formula; symmetry; case; method; minimum In–In separation [Å]
Co7InMn4Si4; Amm2, #38; middle impurity pair; r2SCAN; 3.988